First-principles data

With r²SCAN, we obtain for Pd an average DOS within approximately ±0.2 eV of the Fermi level of 2.146 states/eV per atom and an average vF of 2.792 10⁵ m/s.
Calculations on Mo2N3Ta [No. 164] (at 9 GPa) with SCAN yield an average DOS within approximately ±0.2 eV of the Fermi level of 0.534 states/eV per atom.
Calculations on WAsBr [P-6m2] with LAK yield an average DOS within approximately ±0.2 eV of the Fermi level of 0.657 states/eV per atom.
With PBEsol, we obtain for PtNi4Ti5 [P4/mmm] (on the lattice of PtNi4Al5) an average DOS within approximately ±0.2 eV of the Fermi level of 1.257 states/eV per atom.
Calculations on Al6CoPt [No. 187] with r²SCAN yield an average DOS within approximately ±0.2 eV of the Fermi level of 0.330 states/eV per atom.
With LDA (VWN), we obtain for SSeZn2 [No. 166] an average DOS within approximately ±0.2 eV of the Fermi level of 0.246 states/eV per atom and an average vF of 4.181 10⁵ m/s.
Calculations on rock-salt HfN [Fm-3m] (at 6 GPa) with PBE yield an average DOS within approximately ±0.2 eV of the Fermi level of 0.298 states/eV per atom and an average vF of 11.13 10⁵ m/s.
With r²SCAN, we obtain for AsFeSi [No. 216] an average DOS within approximately ±0.2 eV of the Fermi level of 0.635 states/eV per atom and an average vF of 4.189 10⁵ m/s.
Calculations on CN3NbTa3 [No. 8] with LDA yield an average DOS within approximately ±0.2 eV of the Fermi level of 0.332 states/eV per atom.
With rVV10, we obtain for W2Ta3 [Fmmm] (on the lattice of W2Mo3) an average DOS within approximately ±0.2 eV of the Fermi level of 0.743 states/eV per atom.
With LDA, we obtain for AuNi [No. 12] an average DOS within approximately ±0.2 eV of the Fermi level of 1.222 states/eV per atom, a near-EF spin polarization of -53.42 % and a largest single-site spin moment (m_max) of 0.310 μ_B.
As measured, Fe (Im-3m) has a shear modulus of 80.26 GPa (298 K), a Young's modulus of 207 GPa (α, bcc, 298 K) and a C11 of 237 GPa (α, bcc, single crystal, 298 K). Calculations on α-Fe with revPBE yield an average DOS within approximately ±0.2 eV of the Fermi level of 0.981 states/eV per atom, an average vF of 3.825 10⁵ m/s, a near-EF spin polarization of 41.82 %, a Hill shear modulus of 71.90 GPa, an E_VRH of 189.5 GPa and a C11 of 252.4 GPa.
Calculations on CdTi [No. 129] with PBE yield an average DOS within approximately ±0.2 eV of the Fermi level of 0.650 states/eV per atom.
With PBE+SOC, we obtain for Nb6PtAu [Pm-3] an average DOS within approximately ±0.2 eV of the Fermi level of 1.200 states/eV per atom.
Calculations on HfPdSiZr [No. 6] with r²SCAN yield an average DOS within approximately ±0.2 eV of the Fermi level of 0.681 states/eV per atom.
Calculations on MoN2W [No. 25] (+2% uniaxial strain along [100], other dimensions held) with LDA (remark: doubtful: the average over energy may be far from the value at the Fermi level itself, and can even change the other way) yield an average DOS within approximately ±0.2 eV of the Fermi level of 0.535 states/eV per atom.
With WC, we obtain for Cd2LaTaN4 [I-4m2] (at 6 GPa) an average DOS within approximately ±0.2 eV of the Fermi level of 0.068 states/eV per atom.
Calculations on Fe6NiPd [No. 123] with PBEsol yield an average DOS within approximately ±0.2 eV of the Fermi level of 1.014 states/eV per atom, a near-EF spin polarization of -61.41 % and a largest single-site spin moment (m_max) of 2.680 μ_B.
Calculations on Ge3Ni2Pd2Si [No. 6] (-1.5% uniaxial strain along [100]) with AM05 yield an average DOS within approximately ±0.2 eV of the Fermi level of 0.367 states/eV per atom.
With LDA, we obtain for HfTaW2Mo2 [Imm2] an average DOS within approximately ±0.2 eV of the Fermi level of 0.532 states/eV per atom.
With PBE, we obtain for Cu3Au-type Pt3Zn an average DOS within approximately ±0.2 eV of the Fermi level of 0.974 states/eV per atom.
Calculations on IrSi4Ti [No. 166] (on the lattice of TiNiSi4) with PBE yield an average DOS within approximately ±0.2 eV of the Fermi level of 0.348 states/eV per atom.
With PBE, we obtain for Mo6NbW [No. 47] (+1.2% uniaxial strain along [100]) an average DOS within approximately ±0.2 eV of the Fermi level of 0.520 states/eV per atom, a strain energy of 2.517 meV/atom and a stress along the uniaxial loading direction (positive for tension) of 4.416 GPa.
Calculations on CGeSiSn [No. 160] with PBEsol yield an average DOS within approximately ±0.2 eV of the Fermi level of 0.048 states/eV per atom.